Computed values

compound, symmetry, theory, 1D u_rms(Ba) at 0 K [angstrom], 1D u_rms(Ge) at 0 K [angstrom], 1D u_rms(N) at 0 K [angstrom]
BaGe6N8, Imm2, DFT (r2SCAN), 0.042, 0.034, 0.055